First-principles data

clean MgO(100), surface Mg atom (bonded to 5 O, and to Cl of the adsorbate; 0.1 Å above the adsorbate-free surface's top heavy atom; one of 2 alike) beside intact adsorbed SiH2Cl2, 0.71 nm⁻² coverage
functional: HSE06 ΔSCF on r2SCAN+rVV10 geometries
remark: its lab check passed, but had no case like this; its calibration, in a metal, may not carry over; a bond of the surface opens
Mg 2p3/2 core-level binding energy (CLBE, from the surface's pre-adsorption vacuum level, aligned to one measured peak): 53.91 eV